compound & symmetry & theory & result \\
\hline
Nb$_2$Cs$_5$S$_4$Br$_9$ & Immm & r2SCAN+rVV10 & average Bader volume of Cs 38.3 Å^3; average Bader volume of Nb 12.5 Å^3; average Bader volume of S 25.1 Å^3; average Bader volume of Br 38.6 Å^3 \\
intermetallic V$_2$MoRu$_3$ & P4/mmm & r2SCAN meta-GGA & worst-axis resistivity scaling figure of merit ρ$_0$ × λ 27.5 ×10⁻¹⁶ Ω m²; spin polarization of the current 12 % \\
copper palladium selenide (CuPd$_3$Se$_6$) & R3 & r2SCAN meta-GGA & N(E$_F$) 0.48 per eV per atom \\
rubidium palladium neptunium telluride (Rb$_2$Pd$_2$NpTe$_4$) & C2/m & r2SCAN+rVV10 & 4d-projected local density of states at the Fermi level per eV per palladium atom 0.61; 6d-projected local density of states at the Fermi level per eV per neptunium atom 0.12; 5f-projected local density of states at the Fermi level per eV per neptunium atom 0.56; 5s-projected local density of states at the Fermi level per eV per tellurium atom 0.013; 5p-projected local density of states at the Fermi level per eV per tellurium atom 0.49 \\
strontium gold germanide (SrAuGe) & P6$_3$/mmc & r2SCAN meta-GGA & main component V$_{zz}$ of the EFG tensor at Sr -2.14 ×10²¹ V/m²; asymmetry parameter of the electric field gradient at Sr 0.00; magnitude of C$_Q$(Sr) 15.8 MHz; max. NQR freq. (Sr) 2.63 MHz; main component V$_{zz}$ of the EFG tensor at Ge -1.73 ×10²¹ V/m²; asymmetry parameter of the electric field gradient at Ge 0.00 \\
CaAu6In2 & C2/m & r2SCAN meta-GGA & worst-axis resistivity scaling figure of merit ρ$_0$ × λ 21.4 ×10⁻¹⁶ Ω m² \\
intermetallic CaCu$_2$ZnAl & Imm2 & r2SCAN meta-GGA & real permittivity ε′ at 633 nm -16; imaginary permittivity ε″ at 633 nm 12 \\
TaBa$_3$As$_3$O & Pnma & r2SCAN+rVV10 & enthalpy of formation -1.70 eV/atom \\
intermetallic Ca$_4$LaPd$_5$ & P4/mmm & r2SCAN meta-GGA & Drude plasma frequency 4.29 eV; rms band velocity at the Fermi level 7.18 ×10⁵ m/s; interconnect figure of merit ρλ 21.1 ×10⁻¹⁶ Ω m²; lowest Drude plasma frequency 4.06 eV; maximum Drude plasma frequency 4.40 eV; resistivity–mean free path product along the best axis 19.7 ×10⁻¹⁶ Ω m² \\
NH$_4$Sb$_4$F$_{13}$ & I-4 & r2SCAN + SOC & spin-orbit-induced spin splitting in the valence band 0.00 meV; spin splitting of the conduction band 2 meV \\
C$_{14}$H$_{28}$Co$_3$N$_6$O$_{20}$P$_4$ & P-1 & r2SCAN+rVV10 shifted to the HSE06 gap & direct absorption edge (α = 1 μm⁻¹) 5.29 eV; calculated absorption onset energy minus bandgap 0.88 eV; direct absorption edge (α = 10 μm⁻¹) 5.33 eV; α$_{dir}$(589 nm) 0.00 per μm; theoretical maximum power conversion efficiency of a 0.5 μm thick solar cell from direct absorption 0.0 % \\
K2LaTa5O15 & P4/mbm & HSE06 hybrid DFT & calculated VBM–CBM gap 4.07 eV \\
intermetallic CaLuNi$_2$Al$_4$ & Amm2 & r2SCAN meta-GGA & 3d-projected local density of states at the Fermi level per eV per calcium atom 0.37; 5d-projected local density of states at the Fermi level per eV per lutetium atom 0.72; 4f-projected local density of states at the Fermi level per eV per lutetium atom 0.002; 3d-projected local density of states at the Fermi level per eV per nickel atom 0.30; 3p-projected local density of states at the Fermi level per eV per aluminum atom 0.37 \\
Co$_2$LaGeP & I4mm & r2SCAN + SOC & orbital contribution to the Co magnetic moment with spins oriented along the c axis 0.032 μB; orbital contribution to the Co magnetic moment with spins oriented along the a axis 0.032 μB \\
MgZn2-type Tc$_2$Tb & - & r2SCAN meta-GGA & cell volume per atom 18.3 Å³ per atom \\
C18H16N2S3 & C2/c & r2SCAN + SOC & spin-orbit-induced spin splitting in the valence band 0.00 meV; spin-splitting coefficient α$_{VB}$ 0.00 eV Å; spin splitting of the conduction band 0.00 meV; SOC-induced spin-splitting parameter α (conduction band) 0.00 eV Å \\
Na₂Ag₂US₄ & C2/m, monoclinic & r2SCAN meta-GGA & density of states effective mass for electrons 3.4 m_0; conduction band effective density of states N$_c$ at 300 K 1.6e+20 cm⁻³; E(next same-spin CB) − E(lowest CB) 0.11 eV; energy distance to the bottom of the conduction band of opposite spin 0.61 eV; hole effective mass 2.3 m_0; density-of-states mass m$_d$* for holes 2.9 m_0 \\
magnesium palladium arsenide (Mg$_2$Pd$_5$As$_2$) & P4/mmm & r2SCAN meta-GGA & interband part of Im ε(ω) at a photon energy of 3 eV 8.9; interband part of Im ε(ω) at a photon energy of 5 eV 6.1 \\
Sr$_6$As$_2$PN & P2$_1$/c & r2SCAN+rVV10 & electron m* (∥ b) 0.20 m_0; electron effective mass at 14° from the a axis 0.22 m_0; electron effective mass at 14° from the normal to the ab plane 0.26 m_0 \\
VCs$_2$Cl$_5$F & I4mm & r2SCAN+U+rVV10 & effective hole mass parallel to the ab plane 14 m_0; hole effective mass along [001] 11 m_0 \\
CsAgZnI4 & P21/m & r2SCAN+rVV10 & calculated direct band gap 3.08 eV; calculated SOC-corrected band gap 2.92 eV \\
strontium rhodium silicide (SrRh$_2$Si$_2$) & I4/mmm & r2SCAN meta-GGA & interband part of Im ε(ω) at a photon energy of 0.5 eV 20; interband part of Im ε(ω) at a photon energy of 0.75 eV 24; interband part of Im ε(ω) at a photon energy of 1 eV 21; interband part of Im ε(ω) at a photon energy of 1.25 eV 19; interband part of Im ε(ω) at a photon energy of 1.5 eV 19; interband part of Im ε(ω) at a photon energy of 2 eV 13 \\
Ac2Pu2O7 & Fd-3m & r2SCAN meta-GGA & density of states effective mass for electrons 8.8 m_0; conduction band effective density of states N$_c$ at 300 K 6.6e+20 cm⁻³; E(next same-spin CB) − E(lowest CB) 0.04 eV; energy distance to the bottom of the conduction band of opposite spin 0.29 eV; hole effective mass 14 m_0; density-of-states mass m$_d$* for holes 9.6 m_0 \\
intermetallic ZrNbMo & I4mm & r2SCAN meta-GGA & bare intraband plasma frequency ħω_p 5.13 eV; minimum unscreened plasma energy over polarizations 4.06 eV; energy of the lowest-lying plasmon 10.28 eV; absorptance averaged over the solar spectrum in the opaque limit 36 %; visible light transmittance of a 10 nm film 14 %; bandwidth of hyperbolic dispersion 0.00 eV \\